Calculated properties

1. Ti (titanium) (P63/mmc, no. 194), P_i migration, along the fastest diffusion direction, in the (001) plane: r²SCAN + harmonic transition-state theory (remark: not checked against measurements; most of the impurity would be trapped at vacancies, so a measured diffusivity would be lower; reaching this path from the most stable site may cost more) log10 of the diffusivity in m²/s (100 °C) -15.9, log10 of the diffusivity in m²/s (400 °C) -11.3, log10 of the diffusivity in m²/s (800 °C) -9.1, activation energy of diffusion (Arrhenius slope at 400 °C) 0.77 eV, log10 of the diffusion prefactor D0 in m²/s (400 °C) -5.5
2. amorphous Ga-Zn mixed oxide with a molar Ga-to-Zn ratio of 5:1, O atom (bonded to 3 Ga and 1 Zn; 3.29 Å from the defect) at an O vacancy (charge +2; the missing O was bonded to 3 Ga; nearest metals Ga at 1.9 Å, Ga at 2.6 Å, Ga at 2.8 Å, Ga at 3.0 Å and Ga at 3.0 Å): r²SCAN (remark: not checked against measurements; a learned potential made the glass; includes a lasting rearrangement of the glass; without the cell's charged background, about 0.2 eV higher per unit of positive charge; with the core hole its sign may differ) initial-state O 1s binding-energy shift (relative to its element's mean in the defect-free film) 0.03 eV, initial-state O 1s binding-energy shift (relative to the same atom without the defect) 0.09 eV
3. cubic zinc selenide, N substituting for Se (N_Se), minimum-energy configuration at every charge state: HSE (remark: not checked against measurements) relaxation volume (charge -1, Fermi level at the valence band top) -30.0 Å³, relaxation volume (charge -1, Fermi level at the conduction band bottom) -41.6 Å³, slope of the formation energy with tensile biaxial strain in the (001) plane (charge -1, Fermi level at the valence band top) 99 meV/%, slope of the formation energy with tensile strain under uniaxial stress along [110] (charge -1, Fermi level at the valence band top) 50 meV/%
4. reaction CH3OH* → CH3* + OH* on Ru(0001) precovered with 1.3 hfac per nm², 1.59 nm² cell, hfac: hexafluoroacetylacetonate: optB88-vdW//rev-vdW-DF2 (remark: the same calculation in rev-vdW-DF2 missed its lab check on clean surfaces' barriers; the barrier may be too high, as the path starts above the reactants' lowest state; the clean surface's cell may differ in width) energy of the transition state less that on the clean surface, both relative to the gas -0.10 eV
5. HfZrO4 (HZO) (Pc, no. 7), Rh substituting for Hf (Rh_Hf), polar orthorhombic phase, Hf and Zr in alternate (001) planes, charge 0, spin 1/2, about C1 symmetry, nucleus: O with 1 Hf at 2.02 Å and 2 Zr at 2.02 to 2.13 Å, 2.81 Å from the atom with the most spin: HSE (remark: the sign means little, as η is near 1) quadrupole coupling eQVzz/h of ¹⁷O 0.75 MHz, field-gradient asymmetry η 0.95
6. diamond-cubic Ge (Fd-3m), Pt on Ge's site, at the measured lattice, charge +1, spin 1/2, about C3v symmetry, nucleus: Ge with 4 Ge at 2.45 Å, 6.14 Å from the atom with the most spin, mean of 3 alike: PBEsol on HSE06 geometries (remark: sensitive to the k-mesh; rough, as it's sensitive to the k-mesh; the isotropic part lacks core polarization) isotropic ⁷³Ge hyperfine coupling a -17.3 MHz, axial ⁷³Ge hyperfine coupling b (A∥ = a + 2b) -1.09 MHz
7. YAG (YAG), Cr substituting for Al (Cr_Al), site 16a, first coordination shell 6 × O, average site–O distance 1.92 Å: HSE (remark: this method missed its lab check on levels) zero phonon line (electron capture at charge +1) 4.68 eV, relaxation energy (electron capture at charge +1) 1.06 eV, mean phonon energy (electron capture at charge +1) 88 meV, lower bound on the Huang Rhys factor (electron capture at charge +1) 12.0, classical barrier to nonradiative capture (electron capture at charge +1) 3.08 eV, emission peak if radiative (electron capture at charge +1) 3.61 eV
8. monoclinic HfO2 (P21/c), Ca on Hf's site next to W on Hf's site, charge -2, spin 1, about C1 symmetry, nucleus: O with 2 Hf at 2.04 to 2.09 Å and 1 W at 2.07 Å, 2.07 Å from the atom with the most spin: HSE principal ¹⁷O hyperfine value (smallest in size) -2.64 MHz, principal ¹⁷O hyperfine value (middle in size) 2.93 MHz, principal ¹⁷O hyperfine value (largest in size) 7.48 MHz, core-polarization part of the isotropic ¹⁷O hyperfine coupling 2.02 MHz
9. the product complex of the gas-phase ligand exchange Ti(CH3)Cl3 + Al(C2H5)3 → Ti(C2H5)(CH3)Cl2 + Al(C2H5)2Cl, singlet: ωB97M-V//ωB97X-D3(BJ) (remark: not checked against measurements) enthalpy at 298 K relative to the separated reactants -96.7 kJ/mol
10. hydroxylated α-cristobalite SiO2(101) (single silanols, 4.9 OH/nm²), band of the O-H stretch of weakly hydrogen-bonded OH bonded to Si (one mode per cell) at the reacting site before the step Hf-O-H* + ZnEt2 → Hf-O-ZnEt* + C2H6 (earlier: HfCl4 binds at O-H and loses Cl as HCl, then H2O replaces the grafted group's Cl with OH, releasing HCl (three times)), supercell cross-section 1.6 nm²: GGA-PBEsol mean length of the stretching bonds 0.978 Å
11. amorphous In-Zn mixed oxide with a molar In-to-Zn ratio of 5:1, O atom (bonded to 2 In and 2 Zn; 3.10 Å from the defect) at an O vacancy holding two H (charge 0; as two H on metals; the missing O was bonded to 2 In and 1 Zn; nearest metals Zn at 2.0 Å, In at 2.2 Å, In at 2.5 Å, Zn at 2.7 Å and In at 3.5 Å): LAK on r²SCAN geometries (remark: such values missed their lab check; a learned potential made the glass; includes a lasting rearrangement of the glass) quadrupole coupling C_Q of ¹⁷O -3.50 MHz
12. Mn-substituted Al(111) with 25% Mn in the first atomic layer: GGA-PBEsol (remark: the added element's arrangement is assumed) work function 4.1 eV